First-principles data

crystal  symmetry  system  theory  electron effective mass [electron masses]
CdZn3Se4  Cm  at 12 GPa  PBE  0.11
cubic perovskite lanthanum aluminate  -  +0.8% isotropic strain within the (001) plane  LDA  0.50